Simulation summary

| Compound | Space group | Case | Theory | Remark | Result |
|---|---|---|---|---|---|
| ordered Ta0.5Nb0.5C | No. 160 | S atom occupying a C lattice site (S(C)) (site 5 of 8), 12.5% S substitution | r2SCAN | - | length of lattice vector a 3.175 angstrom; c-axis lattice parameter 64.86 angstrom; average distance from the impurity site to the 6 nearest atoms 2.655 angstrom; change in average atomic volume 5.502 % |
| Sc2FePt | No. 123 | - | PET-OMat-S (machine-learned potential) | - | bulk modulus B 124 GPa |
| (101) CaTaGe surface | No. 129 | 3.6-Å-thick slab | optPBE-vdW | - | workfunction 2.8 eV |
| TaW2S4Se2 | No. 8 | neutral missing S atom (v(S)) (site 2 of 4), 27-atom supercell, elemental reference states | HSE06+D3(BJ) | doubtful: it includes the strain energy of another functional's geometry | formation energy E_f 4.0 eV |